Calculated properties

SOGGA11 predicts that tetragonal ScZrS (P4/nmm, #129) has a calculated bandgap energy of 0.00 eV.
HSEsol predicts that monoclinic CuAg3O2 (C2/m, #12) has a calculated bandgap energy of 1.41 eV.